Calculated properties

rev-vdW-DF2//r2SCAN+rVV10 run on dried non-crystalline SiO2 featuring exposed, strained Si sites and free OH groups at an areal density of 1.4 nm⁻², GeH4 adsorbed, 1.45 nm² periodic slab model (remark: not checked against measurements; one patch of a glass that a learned potential made; the slab has a lower form) finished: adsorption energy of the intact molecule, negative when bound = -0.28 eV
ωB97M-V//r2SCAN+rVV10 run on amorphous Si3N4 film surface with NH2 and NH site densities of 4.3 and 4.3 nm⁻², respectively, HfCl4 adsorbed on a full inhibitor layer of butyltrihydroxysilane (bound by Si(nBu)(OH)3 + NH2* → SiC4H11O3* + NH3; 3.4 per nm²), 1.16 nm² periodic slab model (remark: not checked against measurements; includes a rearrangement of the surface; it binds more strongly between the inhibitors; one patch of a glass that a learned potential made; the slab has a lower form) finished: adsorption energy of the intact molecule, negative when bound = -1.37 eV
r2SCAN+rVV10 run on bare Cu(111), RuO4 adsorbed on a full inhibitor layer of diethyl sulfide (bound by Et2S → C4H9S* + ½ H2; 2.7 per nm²), less one molecule per cell,, 1.48 nm² cell (remark: not checked against measurements) finished: adsorption energy of the intact molecule, negative when bound = -4.00 eV
r2SCAN+rVV10 run on clean (110) facet of W, (cyclopentadienyl)tris(dimethylamido)hafnium adsorbed on a full inhibitor layer of thiophene (bound by thiophene → C4H4S*; 2.7 per nm²), 1.48 nm² periodic slab model (remark: not checked against measurements) finished: adsorption energy of the intact molecule, negative when bound = -1.03 eV
rev-vdW-DF2//r2SCAN+rVV10 run on amorphous HfO2 with 6.7 OH per nm², tricarbonyl(1,3-cyclohexadiene)ruthenium adsorbed, 1.19 nm² cell (remark: not checked against measurements; one patch of a glass that a learned potential made) finished: adsorption energy of the intact molecule, negative when bound = -0.84 eV
r2SCAN+rVV10 run on a-Al2O3 with an OH site density of 7.2 sites/nm², MoO2Cl2 adsorbed on a full inhibitor layer of methanethiol (bound by MeSH + OH* → CH3S* + H2O; 4.5 per nm²), 1.11 nm² periodic slab model (remark: not checked against measurements; includes a rearrangement of the surface; one patch of a glass that a learned potential made; the slab has a lower form) finished: adsorption energy of the intact molecule, negative when bound = -1.14 eV
optB88-vdW//r2SCAN+rVV10 run on clean (0001) facet of Ru, bis(ethylcyclopentadienyl)ruthenium adsorbed on a full inhibitor layer of N,N-dimethylaniline (bound by PhNMe2 → C8H10N* + ½ H2; 1.9 per nm²), 1.57 nm² periodic slab model (remark: not checked against measurements) finished: adsorption energy of the intact molecule, negative when bound = -0.98 eV
RPBE//r2SCAN+rVV10 run on clean (110) facet of Mo, H2 adsorbed on a full inhibitor layer of hexafluoroacetylacetone (enol) (bound by Hhfac → C5HO2F6* + ½ H2; 2.6 per nm²), 1.54 nm² periodic slab model (remark: r2SCAN+rVV10 missed its lab check on layers' densities and losses) finished: adsorption energy of the intact molecule, negative when bound = 0.01 eV
r2SCAN+rVV10 run on bare TiN(100) surface, tricarbonyl(1,3-cyclohexadiene)ruthenium adsorbed on a full inhibitor layer of acetylacetone (enol) (bound by Hacac → C5H7O2* + ½ H2; 3.4 per nm²), 1.78 nm² periodic slab model (remark: not checked against measurements; its electronic state is in doubt) finished: adsorption energy of the intact molecule, negative when bound = -0.55 eV